{"formula": "monoclinic V8GaC4", "sg": "C2/m, no. 12", "xc": "LDA", "G-modulus [GPa]": 92, "elastic modulus (E) [GPa]": 243}
{"formula": "monoclinic Hf2Fe7", "sg": "C2/m, no. 12", "xc": "r2SCAN", "energy cost of the most favourable interchange of two atoms of different species [eV]": 1.86}
{"formula": "tetragonal NdRh2GeSi", "sg": "P4/mmm, no. 123", "xc": "r2SCAN", "remark": "4f moments left out", "total magnetic moment per atom [Bohr magnetons per atom]": 0.0}
{"formula": "tetragonal K2HgSnTe4", "sg": "I-42m, no. 121", "xc": "r2SCAN+rVV10", "density [g/cm^3]": 5.58, "signed distance to the hull of all other phases (positive above) [meV/atom]": -24, "cohesion energy [eV atom⁻¹]": 2.70}
{"formula": "monoclinic Ba5Nb2O9(O2)", "sg": "C2/c, no. 15", "case": "(001) facet", "xc": "DD-RSH-CAM, as a correction to r2SCAN+rVV10", "ionisation energy (DD-RSH-CAM) [eV]": 4.63, "DD-RSH-CAM electron affinity [eV]": -0.98}
{"formula": "monoclinic ZnIn2GeN4", "sg": "Pc, no. 7", "xc": "HSE06", "calculated direct band gap [eV]": 1.63, "calculated fundamental gap including spin–orbit effects [eV]": 1.63}
{"formula": "Bi17In6AlO36", "sg": "P1", "case": "(-111) surface", "xc": "r2SCAN", "surface energy σ [J/m2]": 0.5}
{"formula": "tetragonal Tb2OsAl4Si2", "sg": "I4/mmm, no. 139", "xc": "r2SCAN", "atomic volume [Å^3/atom]": 19}
{"formula": "orthorhombic SrLaAuS3", "sg": "Cmcm, no. 63", "xc": "r2SCAN+rVV10", "density [g/cm^3]": 5.93, "signed distance to the hull of all other phases (positive above) [meV/atom]": 88, "cohesion energy [eV atom⁻¹]": 5.04}
{"formula": "monoclinic Tl2HgBr8", "sg": "C2/m, no. 12", "xc": "r2SCAN+rVV10", "calculated band gap [eV]": 1.1}
{"formula": "triclinic ordered Sn0.2Ge0.8O2 (100)", "sg": "P-1, no. 2", "xc": "r2SCAN", "surface energy σ [J/m2]": 1.2}
{"formula": "monoclinic Y2Zr2N3", "sg": "C2/m, no. 12", "xc": "r2SCAN", "elongation of the equilibrium morphology": 1.18, "flatness of the Wulff construction": 1, "fractional area of the dominant set of symmetry-equivalent faces on the Wulff polyhedron [%]": 67, "Wulff-shape surface energy Σγ_hkl A_hkl/ΣA_hkl [J/m2]": 1.40, "5 nm particle formation energy [eV atom⁻¹]": -1.477, "particle sphericity from the Wulff construction": 0.83}
{"formula": "Nb3SbTe3", "sg": "P63/m", "xc": "r2SCAN+rVV10", "atomic volume [Å^3/atom]": 26}
{"formula": "KNdTe4", "sg": "P4/nbm", "xc": "r2SCAN+rVV10", "formation enthalpy [eV atom⁻¹]": -1.1}
{"formula": "monoclinic CuHg2InSe4", "sg": "Cm, no. 8", "case": "interstitial lithium (Li_i)", "xc": "a hydrogen-like model (on r2SCAN+rVV10's band mass)", "remark": "a hydrogen-like estimate", "position of the defect's donor level below E_CBM [eV]": 0.01, "energy separation between the deepest defect level and the nearest band edge [eV]": 0.01}
{"formula": "orthorhombic Y5Pd2Te2", "sg": "Cmcm, no. 63", "xc": "r2SCAN", "formation enthalpy [eV atom⁻¹]": -1.1}
{"formula": "orthorhombic BaAgScTe3", "sg": "Cmcm, no. 63", "xc": "r2SCAN", "bulk modulus B0 [GPa]": 40}
{"formula": "Sm2As4O9", "sg": "P-1", "xc": "r2SCAN+rVV10", "atomic volume [Å^3/atom]": 15}
{"formula": "BiScTe3", "sg": "P21/m", "xc": "r2SCAN+rVV10", "G-modulus [GPa]": 17, "elastic modulus (E) [GPa]": 43}
{"formula": "rhombohedral Bi6SbO12", "sg": "R-3, no. 148", "xc": "PBEsol", "atomic volume [Å^3/atom]": 15}
{"formula": "tetragonal ScTaGe", "sg": "P4/nmm, no. 129", "xc": "r2SCAN+rVV10", "atomic volume [Å^3/atom]": 19}
{"formula": "monoclinic Sc6SiS5", "sg": "C2/m, no. 12", "xc": "r2SCAN+rVV10", "remark": "100% if the elements aren't told apart", "fractional area of the dominant set of symmetry-equivalent faces on the Wulff polyhedron [%]": 67}
{"formula": "tetragonal CaPd4P3 (102)", "sg": "P4/mmm, no. 123", "xc": "r2SCAN", "surface energy σ [J/m2]": 0.8}
{"formula": "monoclinic YAl3N4", "sg": "Cm, no. 8", "case": "interstitial copper (Cu_i)", "xc": "LDA", "binding energy for single-Cu insertion [eV]": -3.25, "relaxation volume of one Cu interstitial [Å3]": 20.9, "change in total magnetic moment of the cell on adding one Cu atom [Bohr magnetons]": 0.00}